{"compound": "gas-phase dissociative electron attachment e⁻ + WCl5(SMe) → WCl5 + SMe⁻", "method": "ωB97M-V//ωB97X-D3(BJ)", "remark": "not checked against measurements; far from the other functionals", "thermochemical threshold at 0 K [eV]": -0.66}
{"compound": "gas-phase dissociative electron attachment e⁻ + AlMe2(OiPr) → AlMe(OiPr)⁻ + CH3", "method": "r2SCAN-D4//ωB97X-D3(BJ)", "remark": "not checked against measurements", "thermochemical threshold at 0 K [eV]": 2.26}
{"compound": "gas-phase dissociative electron attachment e⁻ + SiMe2Cl2 → SiMeCl2 + CH3⁻", "method": "B2GP-PLYP-D3(BJ)//ωB97X-D3(BJ)", "remark": "not checked against measurements", "thermochemical threshold at 0 K [eV]": 3.95}
{"compound": "gas-phase dissociative electron attachment e⁻ + GeH2(OMe2) → GeH(OMe2) + H⁻", "method": "CCSD(T)//ωB97X-D3(BJ)", "remark": "not checked against measurements", "thermochemical threshold at 0 K [eV]": 2.30}
{"compound": "reaction SiCl3(NSi2H6)(g) + e⁻ → SiCl3⁺(g) + NSi2H6(g) + 2e⁻", "method": "CCSD(T)//ωB97X-D3(BJ)", "remark": "not checked against measurements", "thermochemical threshold at 0 K [eV]": 12.89}
{"compound": "gas-phase dissociative electron attachment e⁻ + GaPhCl2 → GaPhCl⁻ + Cl", "method": "B2GP-PLYP-D3(BJ)//ωB97X-D3(BJ)", "remark": "not checked against measurements", "thermochemical threshold at 0 K [eV]": 2.26}
{"compound": "dissociative electron capture by gaseous IrI(CO)2 to form the IrI(CO)⁻ anion and neutral CO", "method": "ωB97M-V//ωB97X-D3(BJ)", "remark": "not checked against measurements", "thermochemical threshold at 0 K [eV]": -1.03}
{"compound": "gas-phase dissociative electron attachment e⁻ + IrMeCl2 → IrCl2 + CH3⁻", "method": "r2SCAN-D4//ωB97X-D3(BJ)", "remark": "not checked against measurements", "thermochemical threshold at 0 K [eV]": 2.49}
{"compound": "ion-pair production in the gas phase (e + GaBr3(CO) → GaBr2(CO)⁺ + Br⁻ + e)", "method": "r2SCAN-D4//ωB97X-D3(BJ)", "remark": "not checked against measurements", "thermochemical threshold at 0 K [eV]": 7.63}
{"compound": "dissociative electron capture by gaseous CrO2 to give CrO⁻ and atomic oxygen", "method": "B2GP-PLYP-D3(BJ)//ωB97X-D3(BJ)", "remark": "not checked against measurements; spin-contaminated; a ground state's spin is unsure", "thermochemical threshold at 0 K [eV]": 4.57}
{"compound": "dissociative electron capture by gaseous CF3COF to form the CF3⁻ anion and neutral FCO", "system": "parent molecule: trifluoroacetyl fluoride", "method": "r2SCAN-D4//ωB97X-D3(BJ)", "remark": "not checked against measurements", "thermochemical threshold at 0 K [eV]": 2.05}
{"compound": "gas-phase dissociative electron attachment e⁻ + Zn(iPr)2 → Zn(iPr)⁻ + iPr", "method": "r2SCAN-D4//ωB97X-D3(BJ)", "remark": "not checked against measurements", "thermochemical threshold at 0 K [eV]": 1.55}
{"compound": "electron-induced heterolytic dissociation CoCl2(NH3) → CoCl2⁻ + NH3⁺ in the gas phase", "method": "CCSD(T)//ωB97X-D3(BJ)", "remark": "not checked against measurements", "thermochemical threshold at 0 K [eV]": 8.79}
{"compound": "ion-pair production in the gas phase (e + RhCl2Br → RhClBr⁺ + Cl⁻ + e)", "method": "r2SCAN-D4//ωB97X-D3(BJ)", "remark": "not checked against measurements; a ground state's spin is unsure", "thermochemical threshold at 0 K [eV]": 8.42}
{"compound": "reaction BCl(NH2)(g) + e⁻ → BCl⁺(g) + NH2⁻(g) + e⁻", "method": "CCSD(T)//ωB97X-D3(BJ)", "remark": "not checked against measurements", "thermochemical threshold at 0 K [eV]": 13.17}
{"compound": "gas-phase ion-pair formation e⁻ + MoOCl(OEt) → MoO(OEt)⁺ + Cl⁻ + e⁻", "method": "CCSD(T)//ωB97X-D3(BJ)", "remark": "not checked against measurements; some of this molecule's thresholds have a large triples correction", "thermochemical threshold at 0 K [eV]": 8.39}